Calculated properties

otherwise bare InP(110), reaction CH3* + H* → CH4(g) (recombinative desorption) at two bonded surface atoms (In-CH3 and P-H), 1.47 nm² cell by HSE06-D3(BJ)//r2SCAN+rVV10 (remark: r2SCAN+rVV10 missed its lab check on barriers; a higher saddle may lie on the way) → barrier height 1.86 eV, reverse barrier from the adsorbed products 2.13 eV
shorted MFM stack of NiSi2(110)/o-HfO2(001) (Pca21)/NiSi2(110), 8 cation planes thick, fluorite-type NiSi2 strained to fit the film, abrupt single-domain model, polarization counted from cubic fluorite, polarized from bottom to top, with one O moved from the film's outermost layer into the electrode at the bottom interface, one per 79 Å², neutral cell by PBEsol on r2SCAN+rVV10 geometries (remark: the same calculation in r2SCAN+rVV10 missed its lab check) → E(O moved into electrode) − E(O on its original site) 2.52 eV
HfZrO4 (space group Pc), La on Hf's site next to Y on Hf's site, polar orthorhombic phase, Hf and Zr in alternate (001) planes, charge -1, spin 1/2, about C1 symmetry, nucleus: Zr with 7 O at 2.03 to 2.28 Å, 2.07 Å from the atom with the most spin by HSE06 (remark: this charge is never the stable one; the isotropic part is numerically unsure by about 3 MHz; the isotropic part lacks core polarization) → zirconium-91 principal hyperfine coupling (smallest in magnitude) 14.2 MHz, intermediate-magnitude principal value of the ⁹¹Zr hyperfine tensor 14.5 MHz, largest-magnitude principal value of the ⁹¹Zr hyperfine tensor 16.5 MHz
AlN, Ta_Al defect, charge 0, spin 1, about C3v symmetry by DD-PBE0 on HSE06 geometries → summed spin population Σρ(Al) 0.27 electrons, summed spin population Σρ(N) 0.45 electrons, summed spin population Σρ(Ta) 1.29 electrons
reaction 5 Ti(CH3CH(CH3)O)4(g) + 3 SiH4(g) → Ti5Si3(s) + 20 CH3C(CH3)O(g) + 16 H2(g) by ωB97M-V with measured sublimation enthalpies and rev-vdW-DF2's formation energy of the solid (remark: this method missed its lab check) → reaction enthalpy ΔH at T = 298 K 23.36 eV
reaction (Cp)* → cyclo[CCHCHCHCH]* + H* on Si-terminated hexagonal MoSi2(10-11) by rev-vdW-DF2 → C-H separation at the saddle point for the dissociating bond 1.60 Å, TS imaginary mode frequency with a frozen slab (absolute value) 1104 1/cm, net Bader charge of the adsorbate at the transition state -1.49 e, change in forward activation energy on including zero-point energy -0.16 eV
incoming F atom adsorbed on Rh(111) with 11.9 F per nm² already on the surface, 1.01 nm² cell by rev-vdW-DF2 → minimum adsorbate–surface F–Rh distance 1.90 Å
[Zr(C6H5O3)(OH)3(H2O)] in water, distorted octahedral, singlet, ligand bound by 1 carbonyl O and 1 phenolic O; ligand, in any protonation state: maltolate by B3LYP-D4/C-PCM with no outer waters → maximum harmonic vibrational wavenumber 3842 1/cm
Si(100)-(2×1) slab fully Cl-capped at the dimers, one Cl per dimer atom, etch step (*Si)2(*SiCl)SiCl + Cl(g) → (*Si)(*SiCl)SiCl2 + *Si• (Cl• breaking the Si-Si back bond; biaxially strained by +2%), 1.23 nm² cell by r2SCAN+rVV10 (remark: this method missed its lab check on barriers; a barrierless path may exist; semilocal DFT tends to lower or remove radicals' barriers; the saddle may be that of another motion) → ΔE‡ relative to the adsorbed state 0.03 eV, transition-state energy relative to the final state, ETS − EFS 1.28 eV
bare diamond(100) with an (2×1) reconstruction of symmetric dimers, N atom (in C8H23HfN4; bonded to 2 C and Hf, and to C of the surface) of reacted Hf(NMe2)4 (split into C8H23HfN4 (on C) and H (on C)), coverage 0.99 per nm² by r2SCAN on r2SCAN+rVV10 geometries (remark: other products may be lower) → ground-state QTAIM charge of N -1.10 e, Bader charge of N with the core hole (hole charge included) -1.11 e, extra electrons in the adsorbate's Bader volumes with the core hole relative to the ground state (overestimate of charge transfer) 0.48
amorphous In-Ga-Zn oxide (In:Ga:Zn = 1:2:1), O atom (bonded to 1 In and 2 Ga; 2.17 Å from the defect) at interstitial H (charge -1; as H on metal; nearest metals In at 1.7 Å, Ga at 2.5 Å, Ga at 3.1 Å, Ga at 3.1 Å and In at 3.2 Å) by HSE06 on r2SCAN geometries (remark: such values missed their lab check; a learned potential made the glass; usually not the lowest form at this charge) → ¹⁷O C_Q 6.20 MHz
the aqueous cleavage of the Si-N bond of Si(NH2)2(OH)-NH2 (a cluster model of silicon nitride) by F⁻ with NH4⁺, 3 further explicit waters, etchant at 1 mol/L, its parts already together, associative path by ωB97M-V/C-PCM//B3LYP-D4 (remark: this method missed its lab check) → Gibbs energy change ΔG for forming the prereaction complex from the separated reactants at 25 °C 14.1 kJ mol⁻¹, free energy of the Si–F bond-forming transition state TS1 relative to the isolated reactants at 25 °C 39.9 kJ mol⁻¹, relative Gibbs energy of the intermediate adduct (25 °C, separated reactants taken as zero) -16.4 kJ mol⁻¹, relative free energy of TS2 at 25 °C (Si-N cleavage, separated reactants taken as zero) -2.4 kJ mol⁻¹, relative free energy of the product complex (PC) at 25 °C, with the sum of the isolated reactants set to zero -60.7 kJ mol⁻¹
gaseous MoCl5(py), name: pentachloro(pyridine)molybdenum by binary-encounter-Bethe (BEB) theory on Hartree-Fock orbitals with an ωB97M-V threshold (remark: not checked against measurements; its ionization threshold is unsure) → maximum total electron ionization cross section σ_max 30.1 Å², peak position of the electron-impact ionization cross section 75 eV
Si-O bond scission in Si(OSiH3)(CH3)2-OSiH3 (low-k SiCOH cluster model) by aqueous HF2⁻ in the presence of NH4⁺, 3 further explicit waters, etchant at 1 mol/L, its parts already together, associative path by LC-ωPBE-D3(BJ)/SMD//B3LYP-D4 (remark: this method missed its lab check; the change with temperature is unreliable) → log10 of the Eyring rate constant per bond (s⁻¹) at 80 °C and 1 M preassociated etchant -1.0
diffusion of the F interstitial or interstitialcy along the (10-12) twin boundary in WC-type TaN by RPBE (remark: not checked against measurements) → migration energy barrier in the [1-210] direction 1.63 eV
the reaction RuH2(PF3)4* → RuH(PF3)4* + H* on Al-terminated RuAl(100) precovered with 2.5 CH3 per nm², 1.61 nm² cell by RPBE//rev-vdW-DF2 (remark: an adsorbed state may be short-lived; only an estimate, as no saddle converged; the reactant is unbound in this method, so this means little) → activation energy (Ea) relative to the adsorbed reactant state 0.57 eV
gas-phase ion-pair formation e⁻ + Si(tBu)Cl3 → Si(tBu)Cl2⁺ + Cl⁻ + e⁻ by CCSD(T)//ωB97X-D3(BJ) (remark: not checked against measurements) → thermochemical threshold Eth(0 K) 8.31 eV
O at an interstitial site near the interface between (001)-oriented bixbyite In2O3 and an amorphous Al2O3 overlayer, 0.4 Å into the amorphous Al2O3 from interface 2, bonded to 2 Al + 1 In at charge +2, bonded to 4 Al at charge -2, Fermi level at the VBM of bixbyite In2O3, against O2 molecules by HISS (remark: one site in one model; its depth differs with its charge; not checked against measurements) → ΔEf, charge state -2 7.28 eV
CuI(110), reaction Cu* + I* + CH4(g) → Cu(CH3)* + HI(g) at a top Cu atom (originally bonded to 3 I), 1.52 nm² cell by ωB97M-V//r2SCAN+rVV10 (remark: not checked against measurements; includes a rearrangement of the surface) → reaction energy of the ligand's uptake 3.65 eV
H-passivated GaN(000-1), reaction GeH4(g) + H* → GeH3* + H2(g) (exchange with a surface group; the molecule's Ge atom gives one of its own H atoms to the leaving group, and takes the surface's) at a surface N atom, H on three top atoms in four, 1.05 nm² cell by ωB97M-V//r2SCAN+rVV10 (remark: not checked against measurements) → E_ads before reaction (negative = bound) -0.37 eV, reaction energy from separated reactants to separated products 0.05 eV, reaction energy from separated reactants to adsorbed products, before desorption 0.02 eV, desorption energy of the gaseous product 0.03 eV
bare anatase TiO2(101), ordered monolayer of the thiol C6HF5S (R-SH → RS* + H*, R = pentafluorophenyl, H* on a surface anion), 2.58 molecules per nm², 1 per cell by BEEF-vdW on rev-vdW-DF2 geometries (remark: this kind of calculation missed its lab check; such changes were mostly too negative) → ΔWF upon coating (vacuum-level offset, band bending not included) 0.42 eV
TiSi2 (space group Cmcm), Mg migration by the vacancy mechanism, on Si's site, paired with a vacancy of Si, axes a < c < b by r²SCAN (remark: not checked against measurements; activation energies built on it missed their lab check) → diffusion barrier along [100] 0.71 eV, upper bound on the migration barrier within the (010) plane 0.76 eV, upper bound on the barrier to 3D long-range migration, Em 1.96 eV, highest transition-state energy among the impurity hops, referenced to the ground-state impurity–vacancy complex 0.05 eV
indium zinc oxide (amorphous, 1 In per 1 Zn), O atom (bonded to 3 In; 2.45 Å from the defect) at interstitial H (charge -1; as a hydroxyl; nearest metals In at 2.6 Å, In at 2.7 Å, In at 3.2 Å, In at 3.2 Å and In at 3.4 Å) by r²SCAN (remark: not checked against measurements; a learned potential made the glass; it may ionize in a larger cell; metals trap two of the electrons, and in HSE06 such forms are almost never as stable as charge +1; without the cell's charged background, about 0.2 eV higher per unit of positive charge; with the core hole its sign may differ) → O 1s binding energy shift in the initial-state approximation, relative to the O mean in the pristine film -0.59 eV, defect-induced initial-state shift in the O 1s binding energy of the same atom -0.79 eV
Cl at the Σ5 (310)[001] symmetric tilt grain boundary in bcc W, substituting for W, 1.26 solute atoms per nm² by r²SCAN → minimum Cl-W distance 2.35 Å, Q_Bader of solute Cl -0.80 e, solute-induced expansion normal to the boundary (relative to the clean boundary) 0.02 Å
wurtzite ZnO (space group P63mc), Ag on Zn's site next to S on O's site, charge 0, spin 1/2, about C3v symmetry, nucleus: Ag with 3 O at 2.19 to 2.21 Å and 1 S at 2.32 Å, part of the defect and with the most spin by HSE06 → site spin magnetisation (Voronoi-cell integration) 0.352 electrons, s-projected spin magnetization within the atom's PAW sphere -0.005 electrons, p-orbital spin population in the atom's PAW sphere 0.005 electrons, d-projected spin magnetization within the atom's PAW sphere 0.342 electrons, f-electron spin density integrated over the atomic PAW sphere 0.001 electrons
Al7BN8 (space group Cm), Sc on Al's site, an ordered alloy, on the 4b site with 4 N neighbours at a mean 1.90 Å by r2SCAN with HSE06 band edges (remark: less sure for a partly filled d or f shell; the host's gap may be too narrow) → trap level Et − Ev (2+/0) 0.66 eV, trap depth Ec − Et (2+/0) 4.43 eV, trap level Et − Ev (0/-) 4.52 eV, trap depth Ec − Et (0/-) 0.57 eV
AlTi2C (space group P6_3/mmc, no. 194), Li diffusing interstitially by r²SCAN → Bader charge on Li in the most stable configuration 0.77 e, m_Li, lowest-energy state 0 μ_B, relaxation volume in the lowest-energy state 8.8 Å³, shortest Li-Al distance in the lowest-energy state 2.22 Å, shortest Li-Ti distance in the lowest-energy state 2.86 Å
aqueous SiF3-CH=CH2, before any attack on the bond shown by the dash by B3LYP-D4/C-PCM → silicon–carbon separation along the bond to the leaving group 1.812 Å
otherwise uncovered germanium (001) surface with 2×1 periodicity, reaction SiH2CH3* → SiH(CH3)* + H* (decomposition of an adsorbed fragment; the group's H moves to a surface Ge atom that is two bonds from its site, and its Si atom bonds to a surface Ge atom that is two bonds from its site) at the two atoms of one dimer (Ge-SiH2CH3 and Ge-H), 2.56 nm² cell by rev-vdW-DF2//r2SCAN+rVV10 (remark: not checked against measurements) → reaction energy ΔE 0.23 eV, E_rxn to the product, at the best site located -0.03 eV
amorphous In-Ga-Zn oxide (In:Ga:Zn = 2:3:1), O atom (neighbours Ga at 1.95 Å (which has 5 O), In at 2.18 Å (6 O), In at 2.18 Å (6 O), In at 2.32 Å (5 O)), defect-free, quenched sample 4, 1 eV broadening, energy scale calibrated to ZnO's measured peak by r2SCAN with a full core hole (remark: not checked against measurements; a learned potential made the glass) → absolute height of the 1st of 3 peaks in the oxygen K-edge absorption spectrum 0.92 Mb, oxygen K-edge photoabsorption cross section at peak 2 of 3 0.94 Mb, peak absorption cross section σ_peak at the oxygen K edge (3rd peak out of 3) 0.35 Mb
α-Al2O3 (space group R-3c, no. 167), Nb_Al defect, charge 0, spin 1, about C3 symmetry, nucleus: Al with 6 O at 1.84 to 2.00 Å, 3.49 Å from the atom with the most spin, mean of 3 alike by r2SCAN on HSE06 geometries → ²⁷Al CQ -4.78 MHz, site spin magnetisation (Voronoi-cell integration) 0.004 electrons
rhombohedral AlLaO3, H_i–H_i complex, charge +2, atom: Al with 6 O at 1.82 to 2.03 Å, 2.0 Å from the defect by r²SCAN → Al Bader charge q (ground state) 2.51 e, Bader charge difference Δq of Al (defective minus pristine crystal) -0.01 e